Calculated properties

At the r2SCAN+rVV10 level, Cr_Ta in Ta₂SnO₆ [#15] (1/8 substitution) shows a cell spin magnetic moment of 1 μB. At the HSE06 level, the RbLiZnO₂ (100) surface [#119] (3.5 Å slab) shows a theoretical E_gap of 3.24 eV.